DFT results

| formula | system | method | remark | Arrhenius activation energy of the reaction from the adsorbed state (250 °C) [eV] | log10 of the rate constant of the reaction from the adsorbed state in s⁻¹ (250 °C) | log10 of the reverse rate constant in s⁻¹ (250 °C) | log10 of the reaction probability per collision (250 °C) |
|---|---|---|---|---|---|---|---|
| SiOCH, modeled as methylated amorphous SiO2 with 2.8 Si-CH3 and 1.4 OH per nm² | reaction O-H* + Si2H6 → O-SiH2(SiH3)* + H2, 1.45 nm² supercell, gas pressure 10 Pa | transition-state theory on HSE06-D3(BJ)//r2SCAN+rVV10 | r2SCAN+rVV10 missed its lab check on sticking probabilities; one patch of a glass that a learned potential made; the slab may have a lower form | 1.55 | -3.5 | -11.0 | -14.3 |